Computed values

diamond-cubic germanium, F–vacancy complex (F_i–V_Ge), at the measured lattice, charge -1, spin 1, about Cs symmetry, nucleus: Ge with 4 Ge at 2.45 to 2.50 Å, 2.5 Å from the atom with the most spin, mean of 2 alike
functional: r2SCAN on HSE06 geometries
remark: the ground state is unsure; probably depends on the cell's size; the isotropic part lacks core polarization
isotropic ⁷³Ge hyperfine coupling a: -9.59 MHz
axial ⁷³Ge hyperfine coupling b (A∥ = a + 2b): -0.83 MHz